Calculated properties

| Crystal | Space group | Case | Theory | Remark | Result |
|---|---|---|---|---|---|
| Ag3MgAlSiO6 | P-6c2 | - | HSE | - | calculated energy gap 2.58 eV |
| Rb6Al3H4F11 | Pmmm, no. 47 | - | r²SCAN | - | crystal density 3.10 g/cc; formation energy ΔEcp relative to the most competing phases 17 meV/atom; cohesive energy Ec 4.08 eV per atom |
| TaVO5 | P21/c | - | r2SCANh | - | calculated minimum direct energy gap 2.95 eV; crystal density 6.68 g/cc; formation energy ΔEcp relative to the most competing phases 91 meV/atom |
| La3Y2Hf5N10 | C2/m, no. 12 | - | r²SCAN | - | E_f -1.84 eV per atom |
| Y2NiRhAs2 | Pmc21 | - | r²SCAN | - | magnetic moment 0.00 Bohr magnetons per atom |
| Hf3Ta2Si6S | Pmmn, no. 59 | - | r²SCAN | - | magnetic moment 0.00 Bohr magnetons per atom |
| Ti4Mo3Co | R-3m | - | r²SCAN | - | magnetic moment 0.00 Bohr magnetons per atom |
| Rb2Co3Ni6In6Sn5 | R3m, no. 160 | - | r2SCAN+rVV10 | - | E_f -0.12 eV per atom |
| BaThSnO | P4/nmm, no. 129 | - | r2SCAN+rVV10 | - | crystal density 7.35 g/cc; formation energy ΔEcp relative to the most competing phases 200 meV/atom; cohesive energy Ec 5.60 eV per atom; density of states at the Fermi level 0.37 per eV per atom |
| Mg4V2O9 | P-3c1, no. 165 | - | r²SCAN | - | calculated energy gap 2.33 eV |
| HgNb7S16 | P2/c, no. 13 | - | r2SCAN+rVV10 | the magnetic order is undecided | maximum local magnetic moment 0.40 μB; saturation magnetization 0.00 T; absolute spin polarisation at the Fermi level 0.00 %; energy advantage of parallel spin alignment over the best alternative arrangement -2 meV per magnetic atom |
| Cs2Cu3Se4 | Ibam, no. 72 | - | r²SCAN | - | E_f -0.63 eV per atom |
| Ti8C2N | C2/m, no. 12 | He_i center | r²SCAN | - | net cell magnetic moment change ΔM for one added He atom 0.00 μB |
| SnIr3Te5 | P2/m | - | r²SCAN | - | E_f -0.35 eV per atom |
| barium nickel tantalate | P-3m1, no. 164 | - | r2SCAN+U | - | E_f -3.14 eV per atom |
| Sr6Mn2Fe2O13 | Cmmm, no. 65 | - | r2SCAN+U | - | magnetic moment 0.00 Bohr magnetons per atom |
| RbLiBaCaH6 | F-43m, no. 216 | - | r²SCAN | - | magnetic moment 0.00 Bohr magnetons per atom |
| Bi12NbO20 | I23, no. 197 | - | r2SCAN+rVV10 | - | modulus of rigidity (G) 33 GPa; modulus of elasticity in tension 83 GPa |
| Y2IrGe6(0 0 1) surface | Cmce, no. 64 | - | r²SCAN | on (001), next to Ge | r2SCAN energy of H2 fragments coadsorbed on neighboring sites -0.68 eV |
| Ta3Ir4Ga | P2/m, no. 10 | - | r²SCAN | - | modulus of rigidity (G) 105 GPa; modulus of elasticity in tension 280 GPa |
| C15 NbCo2 | Fd-3m | (211) surface | r²SCAN | - | surface energy per unit area 2.78 J/m2 |
| Pt4Ge8P | Pm-3m | - | r²SCAN | - | cell volume per atom 17.9 Å3/atom |
| strontium monohydrogen phosphate | P-1, no. 2 | - | a search for surface states (r2SCAN) | - | calculated intrusion of empty surface bands into the bulk gap 0.06 eV; calculated energy by which filled surface states extend into the bandgap 0.11 eV; calculated combined extension of occupied and unoccupied surface states into the gap 0.16 eV |
| Ca48HfAl17 | P-1 | - | r²SCAN | - | cell volume per atom 32.4 Å3/atom |
| PbPrO | P4/nmm, no. 129 | - | r²SCAN | - | bulk modulus B 65 GPa |
| BiNb2S4 | Pmc21, no. 26 | - | r2SCAN+rVV10 | - | crystal density 5.33 g/cc; formation energy ΔEcp relative to the most competing phases 54 meV/atom; cohesive energy Ec 5.11 eV per atom; density of states at the Fermi level 0.45 per eV per atom |
| Pt33Te31 | R3m, no. 160 | - | r2SCAN+rVV10 | - | modulus of rigidity (G) 28 GPa; modulus of elasticity in tension 74 GPa |
| Co3Ge2 | R-3m, no. 166 | - | r²SCAN | - | lowest E_f (antisite pair) 1.83 eV |
| Th5Si4(21-31) surface | P6/mmm, no. 191 | - | r²SCAN | - | electron work function 3.30 eV |
| TaIr7 | P-6m2 | (0001) surface | r²SCAN | - | surface energy per unit area 2.47 J/m2 |
| Hf3Ni3Pt9In | P-6m2 | - | r²SCAN | the magnetic order is undecided | magnetic moment 0.05 Bohr magnetons per atom |
| Ga17As15 | I-43m, no. 217 | - | r2SCAN+rVV10 | - | magnetic moment 0.00 Bohr magnetons per atom |